First-principles data

Formula  Space group  Case  Method  Remark  Result
4H-SiC  -  As–Mg complex (As_Si–Mg_Si), 4H polytype, charge -1, C1 symmetry, local vibrational mode: the 5th highest of 5, mostly of atoms other than the defect's Mg, in a phonon gap  DFT (r2SCAN)  the structure may be metastable in r2SCAN  share of the mode's kinetic energy (on a C 2.09 Å from the defect's Mg) 0.69; share of the mode's kinetic energy (on the defect's Mg) 0.09
the reaction CH3CHCH* → CH2CHCH* + H* on Ni/Si-terminated NiSi(010) (axes b < a < c)  -  -  rev-vdW-DF2  this method missed its lab check  activation barrier from the adsorbed reactant 0.87 eV
AlN  -  Hf–Ti complex (Hf_Al–Ti_Al), charge -1, spin 3/2, about C1 symmetry, nucleus: Al with 4 N at 1.82 to 1.91 Å, 3.18 Å from the atom with the most spin  hybrid DFT (HSE06)  the ground state is unsure  quadrupole coupling eQVzz/h of ²⁷Al -4.59 MHz; field-gradient asymmetry η 0.69; net spin on the atom (in its Voronoi cell) 0.012 electrons; net s spin on the atom (in its PAW sphere) 0.004 electrons; net p spin on the atom (in its PAW sphere) 0.005 electrons; net d spin on the atom (in its PAW sphere) 0.001 electrons
aqueous conversion of [Ce(C2HO4)(H2O)8]³⁺ (capped square antiprismatic, singlet, ligand bound by 1 carboxyl O, protonated at carboxyl O) to [Ce(C2HO4)(H2O)7]³⁺ (capped square antiprismatic, singlet, ligand bound by 2 carboxyl O, protonated at carboxyl O)  -  balanced by liquid water; ligand, in any protonation state: oxalate  LC-ωPBE-D3(BJ)/SMD//B3LYP-D4 with no outer waters  not checked against measurements  standard Gibbs energy change at 25 °C -22.1 kJ/mol
ZrSi2  Cmcm  Cr at the Si position (Cr_Si), the lowest of the inequivalent sites  optB86b-vdW on r2SCAN geometries  not checked against measurements  solution energy (against bulk Cr and bulk Si) 1.66 eV
amorphous In-Ga oxide (In:Ga = 1:2)  -  In atom (bonded to 5 O; 3.90 Å from the defect) at an O vacancy (charge 0; the missing O was bonded to 3 Ga; nearest metals Ga at 1.5 Å, In at 2.2 Å, Ga at 2.8 Å, Ga at 2.9 Å and Ga at 3.4 Å)  DFT (r2SCAN)  such values missed their lab check, which had only other elements; a learned potential made the glass  quadrupole coupling C_Q of ¹¹⁵In 328 MHz; field-gradient asymmetry η 0.80
amorphous InGaZnO_x (In/Ga/Zn molar ratio 1/2/1)  -  Ga atom (bonded to 5 O; 3.42 Å from the defect) at interstitial H (charge +1; as a hydroxyl; nearest metals Ga at 2.3 Å, In at 2.6 Å, Ga at 2.8 Å, Ga at 2.8 Å and Ga at 2.9 Å)  LAK on r2SCAN geometries  such values missed their lab check; a learned potential made the glass  quadrupole coupling C_Q of ⁷¹Ga -15.4 MHz
Q³ α-cristobalite SiO2(101) surface (4.9 SiOH nm⁻²)  -  band of the rock of CH3 bonded to Si (the 3rd highest in wavenumber of 3 such; one mode per cell) at the reacting site before the step O-SiMe3* + ZnEt2 → O-ZnEt* + SiMe3Et (earlier: SiMe3(NMe2) binds at O-H and loses NMe2 as HNMe2), 1.6 nm² cell  r2SCAN+rVV10  not checked against measurements; less sure, as it couples to atoms that were held  infrared intensity (per cell, field normal to the surface) 0.1 km/mol
polar orthorhombic (Pca21) HfO2 with Al on 3.12% of the cation sites and P on 3.12% of the cation sites  -  stress-free, one quasi-random Hf30AlPO64 cell  hybrid DFT (HSE06)  a more distorted form of the stress-free polar phase is lower  mean static permittivity (at fixed strain) 22.6; static permittivity along the long axis a (at fixed strain) 18.5; static permittivity along b (at fixed strain) 23.6; static permittivity along the polar axis c (at fixed strain) 25.7
F-terminated monoclinic HfO2(001) (7.6 bridging F/nm²)  -  surface O atom (bonded to H and 2 Hf; 0.2 Å below the adsorbate-free surface's top heavy atom) beside reacted HCl (split into Cl (on Hf) and H (on O)), coverage 0.95 per nm²  PBEsol ΔSCF on r2SCAN+rVV10 geometries  its lab check passed, but had no case like this; one of several forms of this termination; the surface is metastable, as it has a lower form; other products may be lower  core-level O 1s binding energy (from the vacuum level of the adsorbate-free surface, calibrated to one measured line) 537.89 eV; core-level O 1s binding-energy shift (relative to the substrate's own line) 1.37 eV
MgF2 (110) surface  -  reaction MgI2* → Mg vacancy + MgI2(g) at a top Mg atom (originally bonded to 5 F), 1.58 nm² cell  ωB97M-V//r2SCAN+rVV10  not checked against measurements; a state may be metastable  desorption energy of the etch product 3.73 eV
clean Al(111)  -  ordered monolayer of the carboxylic acid C13H26O2 (R-COOH → RCOO* + ½ H2, R = dodecyl), 4.84 molecules per nm², 1 per cell  rev-vdW-DF2  this kind of calculation missed its lab check  monolayer thickness (from the uncoated surface's top atom to the molecules', not counting H) 15.3 Å
GaAlSb2  P-4m2  H on Sb's site, an ordered alloy  r2SCAN+rVV10 with HSE06 band edges  -  lowest stable charge -2 e
amorphous In-Ga-O with In:Ga = 3:1  -  O atom (bonded to 1 In and 2 Ga at 1.84 to 2.12 Å), defect-free, quenched sample 6  HSE06 on r2SCAN geometries  such values missed their lab check; a learned potential made the glass  quadrupole coupling C_Q of ¹⁷O 4.67 MHz
BH2/Mo(321) with 1.8 acac nm⁻² preadsorbed  -  1.67 nm² cell, acac: acetylacetonate  r2SCAN+rVV10//rev-vdW-DF2  the same calculation in rev-vdW-DF2 missed its lab check on clean surfaces; the layer has a lower arrangement that the search missed  formation energy (against BH3(g) and H2(g)) -2.99 eV
B4C  Cm  interstitial Ag  r2SCAN with HSE06 band edges  a lower state may be missing  zero phonon line (hole capture at charge -1) 2.26 eV; relaxation energy (hole capture at charge -1) 0.60 eV; emission width at 300 K (hole capture at charge -1) 0.50 eV
amorphous In-Zn-O with In:Zn = 5:1  -  In atom (bonded to 6 O; to 5 O without the defect; 3.65 Å from the defect) at an O vacancy (charge +2; the missing O was bonded to 4 In; nearest metals In at 1.8 Å, In at 2.4 Å, In at 2.9 Å, In at 3.0 Å and Zn at 3.2 Å)  DFT (r2SCAN)  not checked against measurements; a learned potential made the glass; without the cell's charged background, about 0.2 eV higher per unit of positive charge; with the core hole its sign may differ  initial-state In 1s binding-energy shift (relative to its element's mean in the defect-free film) -0.04 eV; initial-state In 1s binding-energy shift (relative to the same atom without the defect) -0.20 eV
Pd2In  Pnma  -  r2SCAN+SOC  not checked against measurements  ballistic conductance per area (across the (001) plane) 0.663 ×10¹⁵ S/m²; ballistic conductance per area (across the (100) plane) 0.426 ×10¹⁵ S/m²; ballistic conductance per area (across the (010) plane) 0.597 ×10¹⁵ S/m²; ballistic conductance per area (across the (110) plane) 0.542 ×10¹⁵ S/m²; ballistic conductance per area (across the (101) plane) 0.492 ×10¹⁵ S/m²; ballistic conductance per area (across the (011) plane) 0.651 ×10¹⁵ S/m²
Cl-covered RuAl(110) (4.0 Cl/nm² on the terrace)  -  etch step *RuCl + *Cl → RuCl2(g) (the Ru is an adatom, and takes Cl from the terrace), 1.00 nm² cell  rev-vdW-DF2//r2SCAN+rVV10  not checked against measurements; its electronic state is in doubt; r2SCAN+rVV10's magnetism here may be an artefact; the product is barely a minimum  reverse barrier (from the adsorbed products) 0.08 eV
the reaction Ta(CH3O)2(NH2)* → Ta(CH3OH)(CH3O)(NH)* on N-terminated ε-TaN(10-11)  -  -  r2SCAN+rVV10//rev-vdW-DF2  the same calculation in rev-vdW-DF2 missed its lab check  activation barrier from the adsorbed reactant 1.50 eV
bare Cu(111)  -  N atom (bonded to 2 C and Sb) of intact adsorbed Sb(NMe2)3, coverage 1.14 per nm²  PBEsol ΔSCF on r2SCAN+rVV10 geometries  its lab check passed, but had no case like this  core-level N 1s binding energy (from the Fermi level, calibrated to one measured line) 397.71 eV
Mn_3 on Si(111) terminated with 1 ML CH3, counted as one CH3 per top Si atom  -  unreacted with the surface  r2SCAN+rVV10  this method missed its lab check; may include a change of the surface itself; rests on an intact structure that is metastable against reacting with the surface; the heaped form may be barely stable, or a saddle  energy of the heaped or upright form less the flat-lying form 0.19 eV
amorphous Ga-Zn-O with Ga:Zn = 1:1  -  O atom (bonded to 2 Ga and 1 Zn; 2.88 Å from the defect) at an O vacancy holding one H (charge +1; as H on metal; the missing O was bonded to 2 Ga and 1 Zn; nearest metals Ga at 1.5 Å, Ga at 2.1 Å, Zn at 2.3 Å, Ga at 3.3 Å and Ga at 3.4 Å)  HSE06 on r2SCAN geometries  such values missed their lab check; a learned potential made the glass  quadrupole coupling C_Q of ¹⁷O 5.78 MHz
Mo2C  Pbcn  vacancy-assisted Re migration, on Mo's site, paired with a vacancy of Mo, axes a < c < b  optB86b-vdW on r2SCAN geometries  not checked against measurements; activation energies built on it missed their lab check  migration barrier (within the (010) plane) 2.77 eV; upper bound on the migration barrier (in all three dimensions) 3.13 eV; top of the highest hop in which the guest moves (above the lowest guest-vacancy pair) 2.77 eV
OH-terminated amorphous Al2O3 (7.2 OH nm⁻²)  -  C atom (in C12H33N4Zr; bonded to 3 H and C; C-C 1.52 Å; one of 3 alike) of reacted Zr(NEtMe)4 (turned into C12H33N4Zr (with H from the slab, on O)), coverage 0.45 per nm²  HSE06 ΔSCF on r2SCAN+rVV10 geometries  not checked against measurements; one small patch, and a learned potential made the glass; the surface is metastable, as it has a lower form; other products may be lower  core-level C 1s binding-energy shift (relative to C bonded to 3 H and C in gaseous Zr(NEtMe)4) 0.17 eV
interstitial O near the interface of SiO2 on Si(111)  -  0.9 Å into the Si from interface 1, bonded to 2 Si at charge 0  DFT (r2SCAN)  one site in one model; shallow levels aren't counted; the defect moves or rebonds away from this site  stable charge across the gap of Si 0.00 e
the aqueous oxidation of the Si-Si bond of Si(SiH3)F2-SiH3 (a cluster model of silicon) by H2O2  -  no further explicit waters, etchant at 1 mol/L, one-step oxidation  PBE0-D3(BJ)/SMD//B3LYP-D4  this method missed its lab check; a closed shell was kept, though an open one is lower  Gibbs energy barrier at 25 °C (largest rise from the reactants or any minimum reached first) 112.4 kJ/mol; log10 of the Eyring rate per bond in s⁻¹ (25 °C, 1 mol/L of etchant) -6.9
Co(CO)3(NO)* on Al/Co-terminated CoAl(110) precovered with 4.4 H*/nm²  -  0.91 nm² cell  rev-vdW-DF2  -  net Bader charge on the adsorbate -2.08 e; work function change on adsorption 0.56 eV; highest harmonic wavenumber of the adsorbate 2047 cm-1
amorphous SiC:H with a hydrogen content of 42 at.% (simulation cell Si40C44H60)  -  reaction Si-Si + H2S → Si-SH + H-Si of one molecule with one Si-Si bond, at one 2.31 Å bond picked as typical, with the attacked Si bonded to 1 H, 2 C and 1 Si, and the leaving Si to 2 C and 2 Si at angles of 103°, 113° and 114° to the bond  PBE0-D3(BJ) on r2SCAN+rVV10 geometries  not checked against measurements; the glass is a bond-switching model  energy of the molecule beside the bond before it reacts (relative to the free gas and the empty glass) 0.11 eV
SiBr2 adsorbed on Mo/Si-terminated tetragonal MoSi2(110)  -  -  detailed balance with unit sticking on optB88-vdW//rev-vdW-DF2  the same calculation in rev-vdW-DF2 missed its lab check on binding energies; some starts fell apart, so it may be short-lived  log10 of the desorption rate constant in s⁻¹ (200 °C) -14.0; log10 of the desorption rate constant in s⁻¹ (300 °C) -8.6; log10 of the desorption rate constant in s⁻¹ (400 °C) -4.9
cubic rocksalt (B1) GaN with beryllium and hafnium substituting 8.33% and 8.33% of the cations, respectively  -  stress-free, one quasi-random Ga40Be4Hf4N48 cell  r2SCAN+rVV10  this method missed its lab check  energy relative to the wurtzite phase 704.2 meV per formula unit
amorphous Ga-Zn-O with Ga:Zn = 2:1  -  O atom (bonded to 2 Ga and 1 Zn; 2.78 Å from the defect) at an O vacancy (charge 0; the missing O was bonded to 2 Ga and 1 Zn; nearest metals Ga at 1.5 Å, Ga at 1.7 Å, Zn at 2.6 Å, Zn at 3.2 Å and Ga at 3.6 Å)  HSE06 on r2SCAN geometries  such values missed their lab check; a learned potential made the glass  quadrupole coupling C_Q of ¹⁷O 6.02 MHz